Computed values

According to r2SCAN+rVV10, Cs2CeAg2Te4 (space group C2/m) has an average volume of cesium atoms by Bader partitioning of 38.8 Å^3, an average volume of silver atoms by Bader partitioning of 22.5 Å^3, an average volume of cerium atoms by Bader partitioning of 21.3 Å^3 and an average volume of tellurium atoms by Bader partitioning of 43.2 Å^3. According to r2SCAN+rVV10, CsYbI3 (space group Pnma) has an average volume of cesium atoms by Bader partitioning of 41.1 Å^3, an average volume of ytterbium atoms by Bader partitioning of 17.9 Å^3 and an average volume of iodine atoms by Bader partitioning of 53.5 Å^3. At the r2SCAN+rVV10 level, Tl2Pb2USe6 (space group C2/m) shows an average volume of thallium atoms by Bader partitioning of 31.5 Å^3, an average volume of lead atoms by Bader partitioning of 25.8 Å^3, an average volume of uranium atoms by Bader partitioning of 19.0 Å^3 and an average volume of selenium atoms by Bader partitioning of 34.6 Å^3. At the r²SCAN level, Ta4Nb5Pt2 (space group C2/m) shows an average volume of tantalum atoms by Bader partitioning of 17.1 Å^3, an average volume of niobium atoms by Bader partitioning of 15.9 Å^3 and an average volume of platinum atoms by Bader partitioning of 21.8 Å^3. According to r2SCAN+rVV10, Rb2ZrAs2 (space group Ibam) has an average volume of rubidium atoms by Bader partitioning of 32.2 Å^3, an average volume of zirconium atoms by Bader partitioning of 17.0 Å^3 and an average volume of arsenic atoms by Bader partitioning of 50.0 Å^3. According to r2SCAN+rVV10, CH6ClNO (space group Pbcm) has an average volume of carbon atoms by Bader partitioning of 9.6 Å^3, an average volume of hydrogen atoms by Bader partitioning of 4.4 Å^3, an average volume of oxygen atoms by Bader partitioning of 15.3 Å^3, an average volume of nitrogen atoms by Bader partitioning of 9.4 Å^3 and an average volume of chlorine atoms by Bader partitioning of 35.4 Å^3. At the r2SCAN+U level, GdCrRuO6 (space group Cc) shows an average volume of gadolinium atoms by Bader partitioning of 14.9 Å^3, an average volume of chromium atoms by Bader partitioning of 6.7 Å^3, an average volume of ruthenium atoms by Bader partitioning of 9.8 Å^3 and an average volume of oxygen atoms by Bader partitioning of 13.0 Å^3. According to r²SCAN, Mg3AgIn (space group Pm-3m) has an average volume of magnesium atoms by Bader partitioning of 8.2 Å^3, an average volume of silver atoms by Bader partitioning of 39.0 Å^3 and an average volume of indium atoms by Bader partitioning of 41.7 Å^3. At the r²SCAN level, Ba2AgSi3 (space group Fddd) shows an average volume of barium atoms by Bader partitioning of 27.9 Å^3, an average volume of silver atoms by Bader partitioning of 26.0 Å^3 and an average volume of silicon atoms by Bader partitioning of 26.0 Å^3. According to r²SCAN, MgHfNiIr (space group F-43m) has an average volume of magnesium atoms by Bader partitioning of 5.1 Å^3, an average volume of hafnium atoms by Bader partitioning of 13.0 Å^3, an average volume of nickel atoms by Bader partitioning of 16.8 Å^3 and an average volume of iridium atoms by Bader partitioning of 27.1 Å^3. At the r²SCAN level, Ag2Au6Si (space group P-62m) shows an average volume of silver atoms by Bader partitioning of 15.4 Å^3, an average volume of gold atoms by Bader partitioning of 19.0 Å^3 and an average volume of silicon atoms by Bader partitioning of 11.6 Å^3. According to r²SCAN, FeRh3Ir (space group P2_1/m) has an average volume of iron atoms by Bader partitioning of 9.8 Å^3, an average volume of rhodium atoms by Bader partitioning of 14.2 Å^3 and an average volume of iridium atoms by Bader partitioning of 15.7 Å^3.